First-principles data

crystal	system	theory	remark	magnesium-25 hyperfine interaction along the principal axis of weakest coupling [MHz]	magnesium-25 hyperfine interaction along the principal axis of second-strongest coupling [MHz]	²⁵Mg principal hyperfine coupling constant of largest magnitude [MHz]
MgO	Pd replacing Mg, charge -1, spin 1/2, about D4h symmetry, nucleus: Mg with 6 O at 1.99 to 2.12 Å, 4.23 Å from the atom with the most spin, mean of 4 alike	HSE06 hybrid DFT	the isotropic part lacks core polarization	-2.73	-2.73	-3.64